With PBEsol, we obtain for cubic Ca₃NF₃ (Pm3̄m, cubic) a hole mass (harmonic mean over directions) of 0.633 m_e, a shear modulus (Hill average) of 55.70 GPa, a Young's modulus (Hill average) of 135.9 GPa, an elastic constant C11 of 177.5 GPa and an elastic constant C12 of 32.38 GPa.